DFT results

| formula | space group | theory | remark | highest phonon wavenumber at q = 0 (without LO–TO splitting) [cm^-1] |
|---|---|---|---|---|
| Zr2GaBi3 | P-4m2 | r²SCAN | without LO-TO splitting | 172 |